At the r²SCAN level, Y2CuGa8 (P4/mmm) (-0.5% uniaxial strain parallel to [100]) shows a c-axis lattice parameter of 10.92 Å, a ρ of 6.596 g/cm³, a mean distance to the closest neighbouring atom of 2.752 Å, a min. Cu–1NN distance of 2.514 Å, a maximum first-shell bond length around copper of 2.525 Å and a mean transverse strain ε_trans of 0.140 %.